Crystal & Space group & System & Method & Remark & Result \\
\hline
SrPdCu4 & P-6m2 & - & BLYP & doubtful: the k-mesh, or the interpolation on it, may be too coarse & mean density of states in a window of roughly ±0.2 eV centred on EF 0.280 states/eV per atom \\
Pd₄MnNi₄ intermetallic & I4/mmm, tetragonal & - & EV93 & - & mean density of states in a window of roughly ±0.2 eV centred on EF 0.927 states/eV per atom; spin polarization around the Fermi energy -60.77 %; largest local magnetic moment (spin contribution) 3.614 Bohr magnetons \\
WAu₄ intermetallic & I4/m, tetragonal & -2% uniaxial strain along [100] & PBEsol & doubtful: the average over energy may be far from the value at the Fermi level itself, and can even change the other way & mean density of states in a window of roughly ±0.2 eV centred on EF 0.943 states/eV per atom \\
UPtSn intermetallic & P-62m, hexagonal & +1% uniaxial strain along [1-100] & PBEsol & - & mean density of states in a window of roughly ±0.2 eV centred on EF 2.446 states/eV per atom; spin polarization around the Fermi energy 73.23 %; largest local magnetic moment (spin contribution) 2.235 Bohr magnetons; energy relative to the unstrained structure 0.594 meV per atom; uniaxial stress (tension positive) 0.665 GPa \\
barium zinc silicide BaZn₂Si & Pmmn, orthorhombic & - & r2SCAN & - & mean density of states in a window of roughly ±0.2 eV centred on EF 0.368 states/eV per atom; isotropic shear modulus μ (Hill approximation) 31.58 GPa; VRH Young's modulus 78.39 GPa; total-energy difference E − E_R3m 3.06 meV per atom; VRH Poisson's ratio 0.241; longitudinal acoustic velocity (polycrystalline average) 4.099 km/s \\
niobium germanide NbGe₂ & I4/mmm, tetragonal & -0.75% biaxial strain in the (001) plane & r2SCAN & - & mean density of states in a window of roughly ±0.2 eV centred on EF 0.286 states/eV per atom; Fermi velocity averaged over the Fermi surface 7.428 10⁵ m/s; energy relative to the unstrained structure 1.951 meV per atom; average in-plane stress (σxx + σyy)/2 (tensile > 0) -2.614 GPa \\
La₂Sc₄As₂S & Cm, monoclinic & -2.4% biaxial strain in the (001) plane, other dimensions held & HSE06 & - & mean density of states in a window of roughly ±0.2 eV centred on EF 0.571 states/eV per atom; energy relative to the unstrained structure 13.32 meV per atom; average in-plane stress (σxx + σyy)/2 (tensile > 0) -3.864 GPa \\
Nb₂Co₃Al intermetallic & P4/mmm, tetragonal & - & TPSS & - & mean density of states in a window of roughly ±0.2 eV centred on EF 0.862 states/eV per atom \\